DFT results

gallium zinc oxide (amorphous, 1 Ga per 5 Zn), Zn atom (bonded to 4 O; 2.97 Å from the defect) at interstitial H (charge -1; as H on metal; nearest metals Zn at 1.6 Å, Zn at 1.7 Å, Zn at 2.7 Å, Zn at 2.9 Å and Zn at 3.0 Å)
functional: HSE06 on r2SCAN geometries
remark: such values missed their lab check; a learned potential made the glass; usually not the lowest form at this charge; includes a lasting rearrangement of the glass
⁶⁷Zn C_Q: -16.6 MHz

amorphous In-Zn oxide (In:Zn = 1:5), Zn atom (bonded to 4 O; 3.70 Å from the defect) at an O vacancy (charge +2; the missing O was bonded to 2 In and 2 Zn; nearest metals Zn at 2.0 Å, In at 2.4 Å, Zn at 2.6 Å, In at 2.9 Å and Zn at 3.3 Å)
functional: HSE06 on r2SCAN geometries
remark: such values missed their lab check; a learned potential made the glass
⁶⁷Zn C_Q: -12.6 MHz